First-principles data

r2SCAN+U predicts that As6 Mg4 Mn5 O24 in #82 (element: Mg) has an energy above rivals once emptied of Mg of 128 meV per atom.